rhombohedral Sr3Bi2Te2S4 (R-3m) by r²SCAN+rVV10 → elastic constant (C11) 85.4 GPa, elastic constant (C12) 22.8 GPa, elastic constant (C13) 22.7 GPa, elastic constant (C33) 47.1 GPa, elastic constant (C44) 22.4 GPa, elastic constant (C14) -9.2 GPa
monoclinic NH4Zn(NH3)PO4 (P2_1/c) by r²SCAN+rVV10 → elastic constant (C46) -1.6 GPa
monoclinic La3PO3 (C2/m) by DFT (r2SCAN) → elastic constant (C46) 1.5 GPa
rhombohedral YMgAu4Ga2 (R-3m) by DFT (r2SCAN) → elastic constant (C11) 157 GPa, elastic constant (C12) 87.1 GPa, elastic constant (C13) 78.9 GPa, elastic constant (C33) 99.9 GPa, elastic constant (C44) 22.9 GPa, elastic constant (C14) -14.1 GPa
monoclinic manganese antimony telluride (MnSb2Te4) (C2/m) by r²SCAN+rVV10 → elastic constant (C44) 4.0 GPa, elastic constant (C55) 13.9 GPa, elastic constant (C66) 31.2 GPa, elastic constant (C15) 1.5 GPa, elastic constant (C25) -0.7 GPa, elastic constant (C35) -0.4 GPa
monoclinic Sc4FeIn (C2/c) by DFT (r2SCAN) (remark: elastically unstable) → elastic constant (C11) 115 GPa, elastic constant (C12) 21.4 GPa, elastic constant (C13) 41.0 GPa, elastic constant (C22) 88.5 GPa, elastic constant (C23) 43.3 GPa, elastic constant (C33) 93.8 GPa
orthorhombic SrCaPtZn (Amm2) by DFT (r2SCAN) → elastic constant (C11) 75.0 GPa, elastic constant (C12) 29.3 GPa, elastic constant (C13) 34.8 GPa, elastic constant (C22) 60.8 GPa, elastic constant (C23) 30.4 GPa, elastic constant (C33) 63.4 GPa
trigonal Mg4Ga3 (P-3) by DFT (r2SCAN) → elastic constant (C15) 3.3 GPa
monoclinic TaTe3 (P2_1/m) by r²SCAN+rVV10 → elastic constant (C11) 43.5 GPa, elastic constant (C12) 19.0 GPa, elastic constant (C13) 10.1 GPa, elastic constant (C22) 108 GPa, elastic constant (C23) 20.4 GPa, elastic constant (C33) 51.2 GPa
Cs2La2CeSe6 (C2/m) by r²SCAN+rVV10 → elastic constant (C44) 12.5 GPa, elastic constant (C55) 12.4 GPa, elastic constant (C66) 19.5 GPa, elastic constant (C15) -6.0 GPa, elastic constant (C25) 5.1 GPa, elastic constant (C35) -0.8 GPa
tetragonal La5In3O (I4/mcm) by DFT (r2SCAN) → elastic constant (C11) 84.6 GPa, elastic constant (C12) 23.0 GPa, elastic constant (C13) 36.4 GPa, elastic constant (C33) 59.6 GPa, elastic constant (C44) 33.3 GPa, elastic constant (C66) 28.8 GPa
monoclinic CaIn2F8 (C2/m) by DFT (r2SCAN) (remark: elastically unstable) → elastic constant (C44) 20.7 GPa, elastic constant (C55) 49.1 GPa, elastic constant (C66) -2.3 GPa, elastic constant (C15) -6.0 GPa, elastic constant (C25) -9.1 GPa, elastic constant (C35) -13.0 GPa